DFT results

[ωB97X-D3(BJ)] gas-phase ligand-exchange reaction SnH2Cl2 + AlH3 → SnH3Cl + AlH2Cl: reaction entropy at 298 K and 1 bar = 8.2 J/(mol K), zero-point contribution to the reaction enthalpy = 3.4 kJ/mol
[r2SCAN+rVV10] pristine InP(110) surface, etch step *InF + F2(g) → *InF-F + F (on 1 P), where F is shared with In (F2 splitting its F-F bond; once the site has reacted with 1 F2), 1.47 nm² cell (remark: not checked against measurements; a barrierless path may exist; a higher saddle may lie on the way; a lower path may exist; the saddle covers only a later part of the step; the saddle covers only part of the step): reverse barrier = 0.11 eV
[r2SCAN+rVV10] Ruddlesden-Popper Sr5Ti4O13 with 2 Al on Ti sites and 1 O vacancy per 2 formula units, lowest arrangement found, stress-free, space group C2, the ideal Ruddlesden-Popper cell's axes a ≤ b (remark: not checked against measurements; the cell is polar, so this may be a frozen ferroelectric's response; includes local shifts around the defects): ionic polarization from formal charges = 2.9 μC/cm²
[harmonic transition-state theory on optB88-vdW//rev-vdW-DF2] reaction Sc(MeCp)3* → Sc(MeCp)2* + (MeCp)* on Al/Sc-terminated Al3Sc(111) precovered with 6.9 H per nm², 2.03 nm² cell (remark: the same calculation in rev-vdW-DF2 missed its lab check on clean surfaces' barriers; the surface itself rearranges; the barrier may be too high, as the path starts above the reactants' lowest state; the search may have missed a lower arrangement of the layer; no saddle was found on the path; may be too fast, as any rise to the separated fragments isn't counted): log10 of the forward rate constant in s⁻¹ (200 °C) = 8.3, log10 of the forward rate constant in s⁻¹ (300 °C) = 9.2, log10 of the forward rate constant in s⁻¹ (400 °C) = 9.9
[HSE06 on r2SCAN geometries] amorphous indium gallium zinc oxide with an atomic ratio of In:Ga:Zn = 3:2:1, In atom (bonded to 6 O at 2.10 to 2.29 Å), defect-free, quenched sample 3 (remark: such values missed their lab check, which had only other elements; a learned potential made the glass): quadrupole coupling C_Q of ¹¹⁵In = -178 MHz
[r2SCAN molecular dynamics] bare W(110) surface, one impact of a neutral 50 eV Ar atom, incident at 30° from the normal, on a line that passes 1.73 Å from W at the top and 0.96 Å from W at the top, slab at 0 K, depths below the host's highest atom, negative above it (remark: one trajectory, not a mean): gain in potential energy (at 135.5 fs) = 18.17 eV, gain in potential energy (at 555.5 fs) = 6.74 eV
[HSE06 on r2SCAN geometries] zinc-blende SiC (3C, F-43m) with 3.12% Mn substitution on the C sublattice (1.5×10²¹ dopants/cm³), periodic array of neutral dopants, at the undoped r2SCAN lattice, site symmetry m, no spin-orbit coupling (remark: not checked against measurements; another form is close in energy, and other methods may prefer it): mean energy of the second-lowest minority-spin Mn d level in the conduction band (above the valence band edge) = 5.00 eV, bottom of the second-lowest minority-spin Mn d level in the conduction band (above the valence band edge) = 4.60 eV, top of the second-lowest minority-spin Mn d level in the conduction band (above the valence band edge) = 5.20 eV, filling of the second-lowest minority-spin Mn d level in the conduction band = 0.0 %, share on Mn of the second-lowest minority-spin Mn d level in the conduction band = 34 %
[optB88-vdW//rev-vdW-DF2] Rh(hfac)(CO)2 adsorbed on Rh(111) precovered with 0.6 hfac per nm², 1.57 nm² cell, hfac: hexafluoroacetylacetonate (remark: the same calculation in rev-vdW-DF2 missed its lab check on clean surfaces): adsorption energy (negative if bound) = -3.34 eV, change in adsorption energy from the clean surface (positive if weaker) = 0.07 eV
[r2SCAN on r2SCAN+rVV10 geometries] amorphous SiO2 with 2.1 OSiMe3 and 2.1 OH per nm², C atom (in C5H10O2; bonded to 4 C) of reacted tBuCOOH (turned into C6H13O2 (with CH3 from the slab, on Si)), coverage 0.69 per nm² (remark: one small patch, and a learned potential made the glass; the surface is metastable, as it has a lower form; other products may be lower): Bader charge of C (ground state) = 0.08 e, Bader charge of C (with the core hole, counting its charge) = -0.97 e, adsorbate's gain of Bader electrons with the core hole (which overstates the charge transfer) = 0.20
[ωB97X-D3(BJ)] gaseous Sc(NMe2)3⁺, doublet, cation of: tris(dimethylamido)scandium: Hirshfeld charge on the Sc atom = 0.74 e, least positive Hirshfeld charge on one dimethylamido ligand = -0.06 e, most positive Hirshfeld charge on one dimethylamido ligand = 0.38 e, Hirshfeld spin population on the Sc atom = 0.02, lowest Hirshfeld spin population on one dimethylamido ligand = 0.00, highest Hirshfeld spin population on one dimethylamido ligand = 0.95
[r2SCAN+rVV10] Pca2₁ Hf0.5Zr0.5O2 with Zn on 6.25% and W on 6.25% of the cation sites, stress-free, one quasi-random Hf14Zr14Zn2W2O64 cell, uniform polarization reversal with oxygen crossing the cation planes, through Pbcm: volume per cation site (at the transition state) = 32.47 Å³, theoretical band gap (at the transition state) = 2.74 eV
[optB88-vdW//rev-vdW-DF2] AlH2Cl adsorbed on the Al-terminated Ni2Al3(10-11) surface (remark: the same calculation in rev-vdW-DF2 missed its lab check on binding energies): harmonic free energy of adsorption at 10 Pa (200 °C) = -1.08 eV, harmonic free energy of adsorption at 10 Pa (300 °C) = -0.83 eV, harmonic free energy of adsorption at 10 Pa (400 °C) = -0.58 eV
[RPBE//rev-vdW-DF2] atomic Si adsorbed on Si-terminated tetragonal WSi2(112) precovered with 4.8 Cl per nm², 1.24 nm² cell (remark: the same calculation in rev-vdW-DF2 missed its lab check on clean surfaces): formation energy (against SiH4(g) and H2(g)) = 0.09 eV, change in adsorption energy from the clean surface (positive if weaker) = 0.04 eV
[r2SCAN on HSE06 geometries] beta-Si3N4, (Ge(Si) + C(Si)) complex, charge -1, spin 1/2, about C1 symmetry, nucleus: N with 2 Si at 1.63 Å, 2.45 Å from the atom with the most spin: quadrupole coupling eQVzz/h of ¹⁴N = 0.82 MHz, net spin on the atom (in its Voronoi cell) = 0.032 electrons
[r2SCAN on r2SCAN+rVV10 geometries] amorphous-phase GeSe2, reaction Se-Se + H2S → Se-SH + H-Se of one molecule with one Se-Se bond, at one 2.36 Å bond picked as typical, with the attacked Se bonded to 1 Ge and 1 Se, and the leaving Se to 1 Se and 1 Ge at an angle of 101° to the bond (remark: not checked against measurements; a learned potential made the glass): energy of the molecule beside the bond before it reacts (relative to the free gas and the empty glass) = -0.01 eV
[DFT-r2SCAN] 3C-SiC (space group F-43m), Si(i) defect, 3C polytype, charge 0, C2v symmetry, local vibrational mode: the 3rd highest of 4, mostly of atoms other than the defect's Si, in a phonon gap (remark: its lab check passed, but had no case like this): harmonic wavenumber = 683 cm-1